Simulation summary

According to r²SCAN, Mn2FeAl3 [P4/mmm] (remark: doubtful: it relaxed to a cell whose proportions differ from the given one's by over 8%) has a formation energy per atom of -0.27 eV/atom.

At the vdW-DF-cx level, Sr2AgAuBi2 [Cm] (remark: doubtful: it includes the strain energy of another functional's geometry) shows a formation energy per atom of -0.67 eV/atom.

At the PET-OMat-S (machine-learned potential) level, ZrTa3Zn2 [Fmm2] shows a formation energy per atom of 0.02 eV/atom.

According to DFT-LDA, Ag2Zn2In2TeSe5 [P1] (remark: doubtful: it includes the strain energy of another functional's geometry) has a formation energy per atom of -0.39 eV/atom.